Calculated properties

| crystal | space group | system | theory | remark | E(ε) − E(0) [meV/atom] |
|---|---|---|---|---|---|
| PdNiIn2Bi | #156 | +1.5% biaxial strain in the (10-10) plane | PBEsol | doubtful | 1.825 |